Computed values

At the DD-r²SCANH with spin-orbit coupling level, InS (#12) shows a DD-r²SCANH Eg(min. direct) − Eg(fundamental) of 0.00 eV. According to DD-r²SCANH with spin-orbit coupling, Sr2NCl (R-3m) has a DD-r²SCANH Eg(min. direct) − Eg(fundamental) of 0.00 eV. At the DD-r²SCANH with spin-orbit coupling level, Rb2Ti2O5 (#64) shows a DD-r²SCANH Eg(min. direct) − Eg(fundamental) of 0.06 eV. According to DD-r²SCANH, zinc-blende SiC has a DD-r²SCANH Eg(min. direct) − Eg(fundamental) of 3.51 eV. According to DD-r²SCANH with spin-orbit coupling, Li3Cu3Zn2Al6SeS13 (#1) has a DD-r²SCANH Eg(min. direct) − Eg(fundamental) of 0.10 eV. According to DD-r²SCANH with spin-orbit coupling, Ca3CdO4 (I4/mmm) has a DD-r²SCANH Eg(min. direct) − Eg(fundamental) of 0.85 eV. At the DD-r²SCANH with spin-orbit coupling level, BaTiN2 (#61) shows a DD-r²SCANH Eg(min. direct) − Eg(fundamental) of 0.00 eV. According to DD-r²SCANH with spin-orbit coupling, Ta2Ir2GaAs (I-42d) has a DD-r²SCANH Eg(min. direct) − Eg(fundamental) of 0.00 eV. At the DD-r²SCANH with spin-orbit coupling level, W2Sb2O11 (#155) shows a DD-r²SCANH Eg(min. direct) − Eg(fundamental) of 0.03 eV. At the DD-r²SCANH with spin-orbit coupling level, CaBi2O6 (#162) shows a DD-r²SCANH Eg(min. direct) − Eg(fundamental) of 0.17 eV. According to DD-r²SCANH with spin-orbit coupling, scheelite-type BaMoO4 (I41/a) has a DD-r²SCANH Eg(min. direct) − Eg(fundamental) of 0.00 eV. According to DD-r²SCANH, Ca3(PO4)2 (#14) has a DD-r²SCANH Eg(min. direct) − Eg(fundamental) of 0.06 eV. At the DD-r²SCANH with spin-orbit coupling level, SiI2 (#176) shows a DD-r²SCANH Eg(min. direct) − Eg(fundamental) of 0.00 eV. According to DD-r²SCANH with spin-orbit coupling, defect chalcopyrite HgGa2S4 (#82) has a DD-r²SCANH Eg(min. direct) − Eg(fundamental) of 0.00 eV. At the DD-r²SCANH level, Si-wadeite (K2Si4O9) shows a DD-r²SCANH Eg(min. direct) − Eg(fundamental) of 0.38 eV. According to DD-r²SCANH with spin-orbit coupling, RbScF4 (Pmmn) has a DD-r²SCANH Eg(min. direct) − Eg(fundamental) of 0.00 eV. According to DD-r²SCANH with spin-orbit coupling, NbVO5 (#62) has a DD-r²SCANH Eg(min. direct) − Eg(fundamental) of 0.03 eV. According to DD-r²SCANH with spin-orbit coupling, ZnAl2SiN4 (#7) has a DD-r²SCANH Eg(min. direct) − Eg(fundamental) of 0.00 eV. At the DD-r²SCANH with spin-orbit coupling level, ZnGaSbTe (#31) shows a DD-r²SCANH Eg(min. direct) − Eg(fundamental) of 0.00 eV. At the DD-r²SCANH with spin-orbit coupling level, Rb2AgSbO4 (#123) shows a DD-r²SCANH Eg(min. direct) − Eg(fundamental) of 0.63 eV. At the DD-r²SCANH with spin-orbit coupling level, K4Mg2SiAs4 (#121) shows a DD-r²SCANH Eg(min. direct) − Eg(fundamental) of 0.36 eV. According to DD-r²SCANH with spin-orbit coupling, Ag2BeSnS4 (#82) has a DD-r²SCANH Eg(min. direct) − Eg(fundamental) of 0.00 eV. According to DD-r²SCANH with spin-orbit coupling, GaO (P63/mmc) has a DD-r²SCANH Eg(min. direct) − Eg(fundamental) of 0.07 eV. At the DD-r²SCANH with spin-orbit coupling level, Ca4Sc7HfZr4AsS23 (P1) shows a DD-r²SCANH Eg(min. direct) − Eg(fundamental) of 0.05 eV.